DFT results

ordered AgHg2BSe1.5S2.5 in P1; HSE06 hybrid DFT; mean distance from Se to its nearest neighbour 2.087 Å